1. amorphous In-Zn oxide (In:Zn = 1:2), O atom (bonded to 2 In and 2 Zn; 3.40 Å from the defect) at interstitial H (charge -1; as a hydroxyl; nearest metals In at 2.4 Å, Zn at 2.5 Å, Zn at 2.5 Å, In at 2.6 Å and Zn at 3.4 Å): LAK on r²SCAN geometries (remark: such values missed their lab check; a learned potential made the glass; it may ionize in a larger cell; metals trap two of the electrons, and in HSE06 such forms are almost never as stable as charge +1) quadrupole coupling C_Q of ¹⁷O 2.28 MHz
2. CH3CH(CH3)NCH* dissociation to CH3C(CH3)NCH* and H* on NiSi(010) with mixed Ni/Si termination (indexed with b < a < c): rev-vdW-DF2 C-H distance in the transition state (breaking bond) 1.54 Å, magnitude of the transition state's imaginary frequency (rigid slab) 680 cm-1, net Bader charge on the adsorbate in the transition state -1.59 e, zero-point correction to the forward barrier -0.19 eV
3. reconstructed bare monoclinic HfO2(001) with O then replaced by 2 Cl at 2.8 per nm², recoil ejection of Cl from the surface, 7.568 eV primary knock-on atom Cl, 2.26 Å deeper than the outermost atom, 3 Cl–Hf bonds to the slab, directed along the normal toward vacuum, 1.06 nm² cell, 0 K, one simulation: r²SCAN molecular dynamics kinetic energy of the Cl along the normal (at 8.37 fs) 7.21 eV, kinetic energy of the Cl along the normal (at 17.2 fs) 6.29 eV, kinetic energy of the Cl along the normal (at 25.15 fs) 5.28 eV, kinetic energy of the Cl along the normal (at 35.73 fs) 4.12 eV, kinetic energy of the Cl along the normal (at 47.66 fs) 3.24 eV, kinetic energy of the Cl along the normal (at 58.66 fs) 2.68 eV
4. gallium zinc oxide (amorphous, 1 Ga per 2 Zn), O atom (bonded to 1 Ga and 3 Zn; 3.13 Å from the defect) at an O vacancy holding two H (charge +2; as one H on metal and a hydroxyl; the missing O was bonded to 1 Ga and 3 Zn; nearest metals Ga at 1.7 Å, Zn at 2.1 Å, Zn at 2.3 Å, Zn at 2.9 Å and Ga at 3.4 Å): HSE06 on r²SCAN geometries (remark: such values missed their lab check; a learned potential made the glass) quadrupole coupling C_Q of ¹⁷O -2.16 MHz
5. gaseous Cu(Me-amd)2, name: bis(N,N'-dimethylacetamidinato)copper: B2GP-PLYP-D3(BJ)//ωB97X-D3(BJ) (remark: not checked against measurements) vertical ionization energy 7.09 eV, anion vertical detachment energy (the anion is rearranged) 3.03 eV
6. a-In–Ga–Zn–O with cation ratio In:Ga:Zn = 10:1:1, O atom (bonded to 3 In; 2.91 Å from the defect) at interstitial H (charge +1; as a hydroxyl; nearest metals In at 2.8 Å, Zn at 2.8 Å, In at 2.9 Å, Ga at 3.4 Å and In at 3.7 Å): HSE06 on r²SCAN geometries (remark: such values missed their lab check; a learned potential made the glass; includes a lasting rearrangement of the glass) quadrupole coupling C_Q of ¹⁷O 5.92 MHz
7. (2×1) Si(100) with Cl on every dimer atom, one each, etch step F(g) → F (on the site's own Si), with the surface's Si-Si (the named bond) parted (the first reaction of F• near the Si-Si back bond of (*Si)2SiCl2; once the site has reacted with 1 Cl2), 1.18 nm² surface cell: r²SCAN+rVV10 (remark: this method missed its lab check on barriers; another bond may react more easily; includes the strain of a crowded layer; no saddle was found; semilocal DFT tends to lower or remove radicals' barriers; the barrier from the intact adsorbed state is unknown) activation barrier (from the start of the path) 0.00 eV
8. ordered Hf0.5Zr0.5O2 in Pc, No. 7, complex formed by a Sc-on-Hf substitution and a Ta-on-Hf substitution, chemically ordered alloy, most stable configuration at every charge state: HSE (remark: the supercell may bias an open shell's anisotropy; not checked against measurements) slope of the formation energy with tensile biaxial strain in the (001) plane (charge -1, Fermi level at the valence band top) 36 meV/%, slope of the formation energy with tensile strain under uniaxial stress along [100] (charge -1, Fermi level at the valence band top) 39 meV/%
9. amorphous In-Ga-Zn oxide (In:Ga:Zn = 3:2:1), O vacancy (charge +1; the missing O was bonded to 1 In and 2 Ga; nearest metals Ga at 1.8 Å, Ga at 2.1 Å, In at 2.6 Å, Ga at 3.3 Å and Zn at 3.6 Å): HSE (remark: not checked against measurements; a learned potential made the glass; it may ionize in a larger cell) energy relative to the mean of the two neighbouring charge states (positive if this form is never stable) 1.16 eV
10. isolated slab with 6 metal-atom layers built from bulk ferroelectric Pca21 ZrO2 in the (100) orientation, polar axis: c, adsorbed HF: 1 per face, cell area: 26 Å²: PBEsol on r²SCAN+rVV10 geometries (remark: not checked against measurements; the bare film is only metastable) energy change from the bare film (per HF taken up, negative if favorable) -2.244 eV
11. bixbyite indium oxide in Ia-3, No. 206, complex formed by a Sn-on-In substitution and a missing O atom, indium site having 6 oxygen neighbours, mean distance 2.19 Å, excess of spin-up over spin-down worth 1 μB at charge +2 and 0 μB at charge +1: HSE06 + one-dimensional multiphonon theory (remark: one charge is never the lowest (negative U); the pair isn't bound at some charges; from an extrapolated curve; near or past the s-wave limit, so it only shows fast capture; such values missed their lab check badly, and real capture can be far faster) direct multiphonon capture cross-section at 300 K (electron capture at charge +2) 1e-11 cm², direct multiphonon capture cross-section at 150 K (electron capture at charge +2) 2.4e-11 cm², direct multiphonon capture cross-section at 450 K (electron capture at charge +2) 5.7e-12 cm², direct multiphonon capture coefficient at 300 K (electron capture at charge +2) 0.00025 cm³/s, activation energy of the capture cross-section near 300 K (electron capture at charge +2) -0.04 eV
12. (101) surface of α-cristobalite SiO2 with 4.9 Q³ silanols/nm², band of the rock of CH3 bonded to Hf (the lower in wavenumber of 2 such; one mode per cell) at the reacting site after the step O-H* + Hf(MeCp)2Me(OMe) → O-Hf(MeCp)2Me* + MeOH, cell area 1.6 nm²: r²SCAN+rVV10 (remark: such values missed their lab check in r2SCAN+rVV10; the product may have lower forms) harmonic wavenumber 598 cm-1, harmonic wavenumber with D in place of H 456 cm-1
13. clean AlAs(110) surface, reaction Si2H6(g) → SiH3* + SiH3* (dissociative adsorption; SiH3 goes to the Al atom and SiH3 to the As atom) at two bonded surface atoms (bare Al and bare As), 1.36 nm² supercell: rev-vdW-DF2//r²SCAN+rVV10 (remark: not checked against measurements) adsorption energy before reaction (negative if bound) -0.72 eV, reaction energy (from the separated reactants to the product) -0.93 eV
14. the gas-phase oxidative addition MoCl4 + Cl2 → MoCl6: PBE0-D3(BJ)//ωB97X-D3(BJ) (remark: the same calculation in ωB97M-V missed its lab check on transition metals' reaction enthalpies) reaction enthalpy at 298 K -60.5 kJ/mol
15. YAl3N4 in Cm, No. 8, Cd-on-Al substitution, ordered compound, not a random alloy, Wyckoff site 2a, 4 × N at d_avg = 1.96 Å: DD-RSH-CAM (remark: a lower state may be missing; this method missed its lab check) transition level above valence band (+1/0) 0.57 eV, transition level below conduction band (+1/0) 3.69 eV, transition level above valence band (0/-1) 1.14 eV, transition level below conduction band (0/-1) 3.12 eV
16. Ga2O3 with an amorphous structure, Ga atom (bonded to 4 O; 2.57 Å from the defect) at interstitial H (charge +1; as a hydroxyl; nearest metals Ga at 2.4 Å, Ga at 2.4 Å, Ga at 2.5 Å, Ga at 2.5 Å and Ga at 2.6 Å): r²SCAN (remark: such values missed their lab check; a learned potential made the glass) quadrupole coupling C_Q of ⁷¹Ga 13.2 MHz, field-gradient asymmetry η 0.80
17. ordered Mg0.125Zn0.875Se in F-43m, No. 216, interstitial Si atom, ordered phase of the alloy: HSE distance from the Si atom to its nearest neighbour, Se (charge +2) 2.55 Å, distance from the Si atom to its nearest neighbour, Zn (charge 0) 2.27 Å
18. a-Ta2O5 (4.7 OH/nm²), O atom (in C8H20N2OTa; bonded to H and Ta) of the adsorbed product of the step O-Ta(NtBu)(NEt2)2* + H2O → O-Ta(NtBu)(NEt2)(OH)* + HNEt2 (earlier: Ta(NtBu)(NEt2)3 binds at O-H and loses NEt2 as HNEt2), adsorption density 0.79 nm⁻²: PBEsol ΔSCF on r²SCAN+rVV10 geometries (remark: not checked against measurements; one small patch, and a learned potential made the glass; the surface is metastable, as it has a lower form; the product may have lower forms) core-level O 1s binding-energy shift (relative to O bonded to 2 H in gaseous H2O) -2.95 eV
19. bare Ta(110) surface, C atom (bonded to 3 H and C; one of 2 alike) of intact adsorbed acetylacetone (enol), adsorption density 0.81 nm⁻²: r²SCAN ΔSCF on r²SCAN+rVV10 geometries (remark: not checked against measurements) core-level C 1s binding-energy shift (relative to C bonded to 3 H and C in gaseous Hacac, a mean over 2 such atoms, after adding the adsorbate-free surface's work function) -1.19 eV, initial-state part of the C 1s shift (relative to C bonded to 3 H and C in gaseous Hacac, a mean over 2 such atoms, after adding the adsorbate-free surface's work function) 0.99 eV, final-state (screening) part of the C 1s shift (relative to C bonded to 3 H and C in gaseous Hacac, a mean over 2 such atoms, after adding the adsorbate-free surface's work function) -2.18 eV
20. LiNbO3-type lithium tantalate, Nb-on-Li substitution: r²SCAN with HSE06 band edges (remark: an unsure finite-size correction) zero phonon line (hole capture at charge +3) 3.86 eV, relaxation energy (hole capture at charge +3) 1.16 eV, mean phonon energy (hole capture at charge +3) 72 meV, lower bound on the Huang Rhys factor (hole capture at charge +3) 16.1, classical barrier to nonradiative capture (hole capture at charge +3) 1.56 eV, emission width at 300 K (hole capture at charge +3) 0.73 eV
21. SiH2I2* → SiH2I* + I* elementary reaction on Si-terminated PtSi ((011) facet, axes b < a < c) with an Si precoverage of 15.8 per nm², surface cell area 1.58 nm²: rev-vdW-DF2 (remark: this method missed its lab check on clean surfaces' barriers; the search may have missed a lower arrangement of the layer; it binds differently on the clean surface) energy of the transition state less that on the clean surface, both relative to the gas 0.10 eV
22. 4H-silicon carbide, complex formed by a B-on-Si substitution and a Cl-on-C substitution, 4H polytype, charge +1, spin 1/2, on the hexagonal site of C and the quasi-cubic site of Si, about C1 symmetry, nucleus: B with 3 C at 1.64 to 1.65 Å, part of the defect, 3.96 Å from the atom with the most spin: r²SCAN on HSE06 geometries quadrupole coupling eQVzz/h of ¹¹B 4.15 MHz, net spin on the atom (in its Voronoi cell) 0.023 electrons
23. molybdenum in Im-3m, No. 229, ordered In-for-Mo substitution (1 per 16 Mo sites), neutral Mo15In supercell, space group Pm-3m, uniaxial tension along [100], transverse stresses relaxed: GGA-PBEsol true tensile stress (at 1% tensile strain) 3.10 GPa, true tensile stress (at 2.5% tensile strain) 7.43 GPa, true tensile stress (at 5% tensile strain) 13.7 GPa, true tensile stress (at 7.5% tensile strain) 18.7 GPa, true tensile stress (at 10% tensile strain) 21.8 GPa, true tensile stress (at 11.2% tensile strain) 22.5 GPa
24. cubic SiC (3C, F-43m) with 3.12% of the silicon atoms replaced by selenium (1.5×10²¹ cm⁻³), neutral dopants in a periodic supercell, lattice constants fixed at the undoped r2SCAN values, -43m site symmetry, without SOC: r²SCAN (remark: the same calculation in HSE06 missed its lab check; another form is close in energy, and other methods may prefer it; the mass is rough, as the band is strongly mixed) optical effective mass of the electrons 0.554 m_e, unscreened plasma energy 2.74 eV
25. gallium antimonide, Sb on the Ga site, total magnetic moment 1 μB for q = +1 and 0 μB for q = 0: r²SCAN (remark: one charge would lose its carrier to a band; this method missed its lab check) transition level above valence band (+1/0) 0.45 eV, transition level below conduction band (+1/0) -0.02 eV
26. theta-alumina in C2/m, No. 12, migration of the Zn interstitial, path: the lowest for long-range travel along one line, charge 0: HSE (remark: a rival form or path lies close; not checked against measurements) migration volume (positive if pressure raises the barrier) 4.5 Å³, slope of the migration barrier with tensile biaxial strain in the (001) plane -73 meV/%, slope of the migration barrier with tensile strain under uniaxial stress along [100] -40 meV/%
27. [Ni(NH3)(H2O)5]³⁺ in aqueous solution, oct., spin mult. 2: ωB97M-V/SMD//B3LYP-D4 with 12 explicit outer waters total intrinsic atomic orbital charge on the outer waters 0.93 e
28. monoclinic As2Se3 in P21/c, Pd on As's site, on the 4e site with 3 Se neighbours at a mean 2.42 Å, in the growth that favours it most, with chemical potentials relative to the elements of -0.87 eV for Pd and -0.27 eV for As: r²SCAN+rVV10 with HSE06 band edges (remark: not checked against measurements) formation energy with Fermi level in mid gap 1.50 eV
29. the transition state in the aqueous oxidation of the Si-H bond of Si(GeH3)3-H (a cluster model of SiGe) by H2SO5, 3 further explicit waters, etchant at 1 mol/L, its parts already together, one-step oxidation; at this point: Si-O forms, H-O forms, Si-H breaks, O-O breaks and 2 H transfers: ωB97M-V/SMD//B3LYP-D4 (remark: probably too high, as this functional overestimates saddles with a long O-O bond) Si-H Wiberg bond order (bond to the leaving group) 0.67, intrinsic atomic orbital charge on the central Si 0.16 e, intrinsic atomic orbital charge on the leaving H -0.01 e, Si-O Wiberg bond order (forming bond) 0.10
30. aqueous cleavage of the Si-N bond of Si(OPO(OH)2)(OH)2-NHSiH3 (a cluster model of nitride in phosphoric acid) by HF2⁻ with NH4⁺, associative route in 1 M pre-associated etchant with 3 extra explicit solvent waters: ωB97M-V/C-PCM//B3LYP-D4 (remark: this method missed its lab check; ωB97M-V's Si-N barriers are far below those from measured etch rates) Gibbs energy barrier at 25 °C (largest rise from the reactants or any minimum reached first) 29.0 kJ/mol, log10 of the Eyring rate per bond in s⁻¹ (25 °C, 1 mol/L of preassociated etchant) 7.7
31. indium zinc oxide (amorphous, 1 In per 3 Zn), Zn atom (bonded to 4 O; 3.11 Å from the defect) at interstitial H (charge -1; as H on metal; nearest metals Zn at 1.5 Å, Zn at 1.8 Å, Zn at 2.1 Å, Zn at 2.7 Å and Zn at 3.1 Å): LAK on r²SCAN geometries (remark: such values missed their lab check; a learned potential made the glass; usually not the lowest form at this charge; the sign means little, as η is near 1) quadrupole coupling C_Q of ⁶⁷Zn 14.7 MHz
32. dissociation of adsorbed CH3CH2OH into CH3CHOH* and H* on Ru(0001) bearing 1.3 1,5-cyclooctadiene per nm², 1.59 nm² cell, cod: 1,5-cyclooctadiene: rev-vdW-DF2 (remark: this method missed its lab check on clean surfaces' barriers) activation barrier from the adsorbed reactant 0.77 eV, reverse activation barrier from the separately adsorbed products 0.92 eV